Simulation summary

At the HSE06 level, Sc3In2AlN6 (Pmm2) shows a theoretical widest gap near the Fermi level of 2.457 eV and a theoretical gap between filled and empty levels of 2.457 eV.

According to optB88-vdW, Hf3Te2 (I4/mmm) has a density of states within about 0.4 eV of the Fermi level of 0.625 states/eV per atom.

According to HSE06, the Ba2PdSe (11-20) surface (R-3m) (4.6 Å thick film) has an electron affinity of 1.9 eV.

At the vdW-DF level, a nanosheet of SnGeO3 (R-3) (2-layer) shows an ionization energy of 5.1 eV.

At the HISS level, Zr4NiCu (I422) shows a theoretical band gap of 0.0 eV.

At the r2SCAN+SOC level, neutral calcium on the lanthanum site (site 1 of 2) in CaLa4Ag5 (P4/mmm) (supercell size: 40 atoms, reference: pure elements) (remark: doubtful: it includes the strain energy of another functional's geometry) shows a defect formation energy of 0.0 eV.

According to MACE-MPA-0 (machine-learned potential), LiCdInTeSe2 (P1) has an energy of formation of -0.7 eV/atom.

According to r2SCAN, the CrBr2 (001) surface (P42/mnm) (9.4 Å thick film) has an ionization energy of 5.2 eV.

According to SevenNet-l3i5+D3(BJ) (machine-learned potential), NbVO5 (P4/nmm) (remark: without LO-TO splitting) has a top optical phonon of 950 cm-1.

At the PBEsol level, Y5Sc3As8 (R-3m) shows a shear modulus (Hill average) of 53.43 GPa, a Young's modulus (Hill average) of 132.8 GPa, an elastic constant C11 of 153.3 GPa, an elastic constant C12 of 44.14 GPa, an elastic constant C13 of 60.41 GPa and an elastic constant C33 of 136.3 GPa.

According to r2SCAN, a neutral sulfur vacancy (site 2 of 4) in Rb2AgPS4 (P-1) (supercell size: 32 atoms, reference: pure elements) has a defect formation energy of 1.7 eV.

According to LDA, aluminum-site indium (6-fold site) in Pt2Al3 (P-3m1) (1 of 27 replaced) (remark: doubtful: it includes the strain energy of another functional's geometry) has a substitution energy of 1.4 eV.